DFT results

| Compound | System | Method | Remark | Log10 of the rate constant in cm³ molecule⁻¹ s⁻¹ (100 °C, high-pressure limit) | Log10 of the rate constant in cm³ molecule⁻¹ s⁻¹ (200 °C, high-pressure limit) | Log10 of the rate constant in cm³ molecule⁻¹ s⁻¹ (300 °C, high-pressure limit) | Log10 of the rate constant in cm³ molecule⁻¹ s⁻¹ (400 °C, high-pressure limit) |
|---|---|---|---|---|---|---|---|
| bimolecular oxidative-addition reaction between Pt(CH3)2(CO)2(g) and NH3(g) producing PtH(CH3)2(NH2)(CO)2(g) | - | transition-state theory with Eckart tunneling on ωB97M-V//ωB97X-D3(BJ) | this method missed its lab check on rates; may be far slower at low pressure | -52.5 | -44.3 | -38.9 | -35.0 |
| reaction SiH(CH3)3(g) + SiH4(g) → CH3SiH(CH3)SiH3(g) + CH4(g) | - | transition-state theory with Eckart tunneling on PW6B95-D3(BJ)//ωB97X-D3(BJ) | not checked against measurements | -55.3 | -46.3 | -40.4 | -36.2 |
| gas-phase abstraction Ni(acac)2 + H → Ni(CH3C(O)CHC(CH2)O)(acac) + H2 | acac: acetylacetonate | transition-state theory with Eckart tunneling on ωB97M-V//ωB97X-D3(BJ) | not checked against measurements; a ground state's spin is unsure | -14.9 | -14.1 | -13.6 | -13.1 |
| gas-phase formation of MoH(O)2F and Al(CH3)2F from MoO2F2 and AlH(CH3)2 via ligand exchange | - | transition-state theory with Eckart tunneling on r2SCAN-D4//ωB97X-D3(BJ) | not checked against measurements; in ωB97M-V at 300 °C it's limited by collisions, so only an upper bound; overstated, as the saddle lies below the reactants | -9.5 | -9.4 | -9.4 | -9.3 |
| bimolecular oxidative-addition reaction between Pt(CH3)2(CO)2(g) and SiH4(g) producing PtH(SiH3)(CH3)2(CO)2(g) | - | transition-state theory with Eckart tunneling on PBE0-D3(BJ)//ωB97X-D3(BJ) | the same calculation in ωB97M-V missed its lab check on rates; may be far slower at low pressure | -25.1 | -22.6 | -21.0 | -19.8 |
| gas-phase insertion reaction of SiCl2 with MoF6 giving Mo(SiCl2F)F5 | - | transition-state theory with Eckart tunneling on ωB97M-V//ωB97X-D3(BJ) | this method missed its lab check on rates; may be far slower at low pressure | -19.5 | -18.4 | -17.6 | -17.1 |
| gas-phase abstraction Ni(EtCp)2 + H → Ni(cyclo[C(CH2CH2)CHCHCHCH])(EtCp) + H2 | - | transition-state theory with Eckart tunneling on ωB97M-V//ωB97X-D3(BJ) | not checked against measurements; spin-contaminated; part of the path wasn't followed, so the barrier may be higher | -16.8 | -15.6 | -14.8 | -14.2 |
| gas-phase reaction SiCl(CH3)3 + SiH3NHSiH3 → Si(CH3)3(N(SiH3)2) + HCl | second reactant: a molecular model of an imide bridge; surface modeled: silicon nitride | transition-state theory with Eckart tunneling on PBE0-D3(BJ)//ωB97X-D3(BJ) | not checked against measurements | -32.9 | -29.3 | -26.9 | -25.2 |